With r2SCAN+rVV10, we obtain for the (110) surface of chalcopyrite InAlAs2 (space group I-42d) (ending in As over InAl, from the bulk band edges) an electron affinity χ of 4.0 eV.